Within PET-MAD-S 1.6+D3(BJ) (machine-learned potential), monoclinic Hf3S5Se (space group Cm) is found to have a frequency of the lowest Γ-point optical mode (negative values denote imaginary frequencies) of 52.71 cm^-1.
Cd2HgSe3 (space group Cc) (-1.5% biaxial strain in the (001) plane) was studied in r²SCAN, where its frequency of the lowest Γ-point optical mode (negative values denote imaginary frequencies) equals 22.61 cm^-1.
Within rVV10, monoclinic ZrW2S5Se (space group Cm) is found to have a frequency of the lowest Γ-point optical mode (negative values denote imaginary frequencies) of 49.68 cm^-1.
Within HSE, tetragonal AgScGeS4 (space group I-4) (constrained to the AgAlGeS4 lattice) is found to have a frequency of the lowest Γ-point optical mode (negative values denote imaginary frequencies) of 45.12 cm^-1.